Simulation summary

GGA-PBEsol predicts that Nb3CN2 (#139) has a bulk modulus B of 322 GPa. SevenNet-l3i5 (machine-learned potential) predicts that B6AsP2Sb3 (#157) has a bulk modulus B of 140 GPa. GGA-PBE predicts that In4Sb3As (#215) has a bulk modulus B of 39 GPa. GGA-PBEsol predicts that Mg3La (Fm-3m) has a bulk modulus B of 40 GPa. GGA-PBEsol predicts that Ag3Pt (Pm-3m) has a bulk modulus B of 153 GPa. LDA gives the tungsten molybdenum silicide WMo2Si6 (#21) a bulk modulus B of 231 GPa. LDA predicts that Cu3Au-type Ag3Au has a bulk modulus B of 152 GPa. PET-OMAD-S (machine-learned potential) gives Ga2PAs (#31) a bulk modulus B of 71 GPa. PET-OMAD-S (machine-learned potential) predicts that WGeSi (#107) has a bulk modulus B of 200 GPa. GGA-PBE gives Cd4TeSe2S (#111) a bulk modulus B of 43 GPa. PET-OMAD-S (machine-learned potential) gives Au3NbSeS3 (#160) a bulk modulus B of 40 GPa. GGA-PBEsol gives CsKB6H6 (#216) a bulk modulus B of 15 GPa. PBE+D3(BJ) predicts that the lithium copper indium telluride LiCuIn2Te4 (#82) has a bulk modulus B of 38 GPa. MACE-MPA-0 (machine-learned potential) gives SnGe4Si4C3 (#8) (remark: doubtful: it relaxed to a cell whose proportions differ from the given one's by over 8%) a bulk modulus B of 88 GPa. PET-MAD-S 1.6 (machine-learned potential) predicts that Al4GaP4Sb (#8) has a bulk modulus B of 71 GPa. EAM (force field) gives the Fe-Co-Ni compound Fe2CoNi (#8) a bulk modulus B of 144 GPa. PET-OMat-S (machine-learned potential) predicts that PdNiGeSi (#31) has a bulk modulus B of 136 GPa. PET-OMAD-S (machine-learned potential) gives WC-type TaC a bulk modulus B of 270 GPa. In the lab, TaC (Fm-3m) shows a bulk modulus of 330 GPa. MACE-MPA-0 (machine-learned potential) gives the copper silver oxide Cu3AgO2 (#166) a bulk modulus B of 72 GPa. PET-MAD-S 1.6 (machine-learned potential) predicts that the copper indium selenide CuInSe2 (#31) has a bulk modulus B of 56 GPa. As measured, CuInSe2 (chalcopyrite, I-42d) has a bulk modulus of 53.6 GPa. r2SCAN+D3(BJ) gives Hf3SSe5 (#8) a bulk modulus B of 35 GPa. MACE-MPA-0 (machine-learned potential) predicts that LaSn4 (Cmcm) has a bulk modulus B of 51 GPa. PET-OMat-S (machine-learned potential) gives the tantalum vanadium niobium nitride TaV3Nb2N6 (#174) a bulk modulus B of 294 GPa. PET-OMat-S (machine-learned potential) gives the Ni-In compound NiIn2 (#140) a bulk modulus B of 57 GPa.